| Crystal | Symmetry | Case | Theory | Remark | Result |
|---|---|---|---|---|---|
| [Zn(C6H4N3)(H2O)5]⁺ cation in water | - | octahedral, singlet, ligand bound by 1 ring N; ligand, in any protonation state: benzotriazole | B3LYP-D4/C-PCM with no outer waters | - | r(Zn–N_ring) 2.065 angstrom; minimum Zn–O(H2O) bond distance 2.102 angstrom; largest Zn–O_w bond distance 2.176 angstrom |
| cleavage of the Ge–Ge bond in Ge(GeH3)F2-GeH3 (Ge cluster model) by HF in aqueous solution | - | 3 further explicit waters, etchant at 1 mol/L, direct path with no adduct | LC-ωPBE-D3(BJ)/SMD//B3LYP-D4 | this method missed its lab check; the vibrations don't confirm a saddle | Gibbs energy of the first transition state relative to the separated reactants (Ge-F forms, Ge-Ge breaks and 2 H transfers, 25 °C) 161.0 kJ/mol |
| reaction AlCpI2* → AlI2* + (Cp)* on Al/Sc-terminated Al3Sc(111) | - | - | rev-vdW-DF2 | - | stretched Al-C bond length in the TS geometry (bond breaking) 2.20 angstrom; magnitude of the imaginary frequency at the transition state in the rigid-slab approximation 35 cm^-1; q_ads(TS), net Bader charge -0.86 e; ZPE difference between transition state and initial state -0.01 eV |
| clean Cu(111) | - | reaction Hf(NMe2)4 → C8H23HfN4* + H* (by C-H scission; Hf(NMe2)4 = tetrakis(dimethylamido)hafnium) at a full inhibitor layer of hexanethiol (bound by HexSH → C6H13S* + ½ H2; 6.1 per nm²), 1.48 nm² cell, gas at 10 Pa | transition-state theory on rev-vdW-DF2//r2SCAN+rVV10 | not checked against measurements; a surface atom is drawn up, over an unknown barrier; an inhibitor lifts off the surface, over an unknown barrier; from a constrained structure, not a true saddle; includes a rearrangement of the surface; the final products' energy is unknown; with estimated vibrations | log10 of the net rate per site in s⁻¹ at 150 °C, ignoring competing reactions -45.8; log10 of the net rate per site in s⁻¹ at 250 °C, ignoring competing reactions -38.1; log10 of the net rate per site in s⁻¹ at 350 °C, ignoring competing reactions -32.8 |
| adsorbed NH2 on amorphous HfO2 at an OH coverage of 6.7 groups per nm² | - | coverage 0.84 per nm², intact | rev-vdW-DF2//r2SCAN+rVV10 | not checked against measurements; one small patch, and a learned potential made the glass; at best metastable, as a reacted form is lower in r2SCAN+rVV10 | ΔE_ads (negative means binding) -0.96 eV |
| diamond cubic Si | Fd-3m | As on Si's site next to B on Si's site, charge 0, atom: As with 1 B at 2.19 Å and 3 Si at 2.44 Å, part of the defect | PBEsol ΔSCF on r2SCAN geometries | such values missed their lab check; one k-point can split like atoms by about 0.3 eV | As 3d core-level shift with respect to As_Si in the +1 charge state -0.34 eV |
| the gas-phase dissociation tBuOH⁺ → (CH3)2COH + CH3⁺ | - | parent molecule: tert-butanol | ωB97M-V//ωB97X-D3(BJ) | not checked against measurements | dissociation energy D_0 3.75 eV |
| an isolated pair of neutral B and Tc atoms | - | lowest electronic state found, relative to the separate atoms | scalar-relativistic CCSD(T) | not checked against measurements | E_int at R = 0.9 Å 54.85 eV; E_int at R = 1 Å 31.62 eV; E_int at R = 1.1 Å 16.88 eV; E_int at R = 1.2 Å 8.026 eV; E_int at R = 1.3 Å 2.723 eV; E_int at R = 1.4 Å -0.421 eV |
| gaseous ReH4 | - | name: rhenium tetrahydride | binary-encounter-Bethe (BEB) theory on Hartree-Fock orbitals with an ωB97M-V threshold | not checked against measurements; Hartree-Fock's electronic state may differ from DFT's | Maxwellian electron-impact ionization rate coefficient at T_e = 2 eV 2.6e-16 m³/s; Maxwellian electron-impact ionization rate coefficient at T_e = 3 eV 1.9e-15 m³/s; Maxwellian electron-impact ionization rate coefficient at T_e = 5 eV 1.2e-14 m³/s; Maxwellian electron-impact ionization rate coefficient at T_e = 10 eV 5.8e-14 m³/s |
| gaseous Si(CF3)F2 | - | name: difluoro(trifluoromethyl)silicon | binary-encounter-Bethe (BEB) theory on Hartree-Fock orbitals with an ωB97M-V threshold | not checked against measurements | Maxwellian electron-impact ionization rate coefficient at T_e = 2 eV 6.1e-17 m³/s; Maxwellian electron-impact ionization rate coefficient at T_e = 3 eV 5.2e-16 m³/s; Maxwellian electron-impact ionization rate coefficient at T_e = 5 eV 4.3e-15 m³/s; Maxwellian electron-impact ionization rate coefficient at T_e = 10 eV 3.2e-14 m³/s |
| α-cristobalite SiO2(101) with 4.9 Q3 silanols (single Si-OH) per nm² | - | reaction O-TaCl4* + GeH4 → O-TaHCl3* + GeH3Cl (ligand swap with a co-reactant; following O-H* + TaCl5 → O-TaCl4* + HCl; the grafted Ta is bonded to one O and one OH of the surface), 1.63 nm² cell | r2SCAN+rVV10 | - | d(Ta–H) at the TS (bond formed) 1.82 angstrom; d(Ge–Cl) at the TS (bond formed) 2.65 angstrom; R(H-Ge) in the transition-state geometry, bond broken 1.96 angstrom; R(Ta-Cl) in the transition-state geometry, bond broken 2.46 angstrom; lower bound on the magnitude of the imaginary frequency at the transition state 205 cm^-1 |
| gaseous ZrO(OH) | - | name: hydroxooxozirconium | ωB97X-D3(BJ) | - | shortest Zr–O bond length (central atom to ligand) 1.731 angstrom; center-to-ligand d_max(Zr–O) 1.940 angstrom; θ(O–Zr–O) 110 degrees |
| bare RuAl(110) | - | Cl atom (bonded to Al and 2 Ru of the surface) of reacted MoCl5 (split into Cl4Mo (on Al and Ru) and Cl (on Al and Ru)), coverage 1.00 per nm² | r2SCAN on r2SCAN+rVV10 geometries | other products may be lower | ground-state partial charge on Cl from Bader analysis -0.64 e; atoms-in-molecules (AIM) charge on Cl with the core vacancy present and its charge counted -0.12 e; Bader electrons gained by the adsorbate upon core-hole creation (overestimates the charge transfer) 0.56 |
| O-vacancy defect in a-In-Ga-Zn-O of metal composition In:Ga:Zn = 4:1:1 (atomic) | - | 174-atom sample no. 1, Fermi level at the conduction band minimum, against ½O2 | HISS | a learned potential made the glass; not checked against measurements; the highest saddle's energy is only estimated | E_form,min + E_mig (long-range), charge +2 3.61 eV |
| yttrium silver silicide YAgSi | P-62m, hexagonal | r2SCAN structure | HSE06 + Boltzmann transport with a constant mean free path | the same calculation in r2SCAN missed its lab check; so anisotropic that a polycrystal's value can lie far from the mean | 295 K ordinary Hall coeff. (low field, B along a, − for electrons, + for holes) -65.0 ×10⁻¹⁰ m³/C; R_H (ordinary, B → 0, B ∥ c, T = 295 K, negative if electron-like) 112 ×10⁻¹⁰ m³/C; ordinary ⟨R_H⟩ (295 K, B → 0, orientation average) -6.09 ×10⁻¹⁰ m³/C |
| solid Mo(C5H15N2Si)(NtBu)2Br (C5H15N2Si has SMILES CN(C)[N-][Si](C)(C)C) | - | molecular crystal, space group P21/c, 4 formula units per primitive cell, hypothetical packing copied from the W analogue, an ordered model of a disordered crystal | rev-vdW-DF2 | - | density ρ 1.404 g/cm³; unique-axis lattice constant 10.228 angstrom |